Calculations on BrS11Ta6 in P31m, #157 (pair in the middle configuration) with rVV10 (remark: doubtful: the cells may differ in a second way, such as a distortion that only some of them made, so their differences needn't come from the stated change) yield a binding energy Eb of the defect pair (negative for attraction) of -0.186 eV.

Calculations on a (001) thin film of gallium(II) bromide (thickness ≈ 10 Å, I substituted for the outermost Br) with HSEsol yield a calculated energy gap of 3.4 eV.

Calculations on PtInGa in F-43m with N12 yield an atomic volume of 20 Å³/atom.

Calculations on FH2K3(100) in Immm, #71 (thickness t = 9.7 Å) with r2SCAN meta-GGA yield an ionisation energy of 3.7 eV.